Tl2PdF3Br (Amm2), +2.25% shear strain between [001] and [100]; B3PW91; calculated minimum vertical band gap: 3.223 eV
CoRh₃Bi₄S₄ (R3); WC; calculated minimum vertical band gap: 0.727 eV